* Cu2ZnSiSeS3 [Cm, No. 8]: DFT-r2SCAN atomic volume 19 A^3/atom